C₁₀H₈Cl₂F₂N₂Pt in P1̄ (at 1 gigapascals) was studied in r2SCAN+D3(BJ), where its effective mass of electrons equals 2.04 m_0.

Within PBEsol, Ag₂AlBO₄ in I4̄ is found to have an effective mass of electrons of 0.37 m_0.

Within LDA, ZrP2O6H2 in P-3m1 (+1.6% biaxial strain in the (0001) plane, other dimensions held) is found to have an effective mass of electrons of 0.92 m_0.

Within PBEsol, ordered Cs₀.₅Rb₀.₅BrF₂ in R3̄m is found to have an effective mass of electrons of 1.55 m_0.

Within r2SCAN, K₄HClBr₂ in P2/m (remark: doubtful) is found to have an effective mass of electrons of 0.82 m_0.

In2HfBr2I4 in C2/m (+3% biaxial strain in the (100) plane, other dimensions held) was studied in r2SCAN, where its effective mass of electrons equals 1.14 m_0.

SnP2O6F2 in P-3 was studied in optPBE-vdW, where its effective mass of electrons equals 0.76 m_0.

diboron trioxide-I (uniaxially strained by -3% along [0001]) was studied in r2SCAN, where its effective mass of electrons equals 1.66 m_0.

Within HSE06+D3(BJ), HfW₂Se₈ in P3̄m1 (remark: doubtful) is found to have an effective mass of electrons of 0.57 m_0.

Within HSE06+D3, C₄H₄N₆S₅ in P2₁/c is found to have an effective mass of electrons of 2.54 m_0.

SeS (selenium monosulfide) in P1 ((001) plane strained biaxially by +3%) was studied in HSE06+D3, where its effective mass of electrons equals 0.82 m_0.

Within LDA, PNbO4 in C2/c is found to have an effective mass of electrons of 0.85 m_0.

C₄H₅N₃Se in P1̄ (lattice parameters set to C₄H₅N₃S values) was studied in HSE06+D3(BJ), where its effective mass of electrons equals 1.74 m_0.

Within PBEsol, PbHgS2 in P3m1 (at 2 GPa) (remark: doubtful) is found to have an effective mass of electrons of 0.34 m_0.

Cd₄Mg₂SeTe₅ in Cm was studied in mBJ, where its effective mass of electrons equals 0.18 m_0.

Ca₄BiS₂Cl in I4/mmm was studied in OFR2 (remark: doubtful), where its effective mass of electrons equals 0.42 m_0.